Computed values

Task: estimate the HSE06-D3(BJ)//r²SCAN+rVV10 result for the reaction SiHCl3(g) + H* → SiHCl2* + HCl(g) (exchange with a surface group; the two bonds swap partners) at a surface Si atom that is rebonded to a step on H-covered Si(001)-2×1 with rebonded SB steps (4.73 nm² cell) (remark: not checked against measurements).
Answer: adsorption energy before reaction (negative if bound) -0.48 eV, reaction energy (from the separated reactants to the separated products) 0.28 eV, reaction energy (from the separated reactants to the adsorbed products, before desorption) 0.04 eV and desorption energy of the gaseous product 0.23 eV

Task: estimate the HSE06-D3(BJ)//r²SCAN+rVV10 result for the reaction O-H* + HfCl4 → O-HfCl3* + HCl (first ligand exchange) on dried amorphous SiO2, with strained, exposed Si and 1.4 free OH per nm² (surface cell area 1.45 nm²) (remark: not checked against measurements; one patch of a glass that a learned potential made).
Answer: adsorption energy before reaction (negative if bound) -1.35 eV, reaction energy (from the separated reactants to the separated products) -0.49 eV, reaction energy (from the separated reactants to the adsorbed products, before desorption) -0.93 eV and desorption energy of the gaseous product 0.44 eV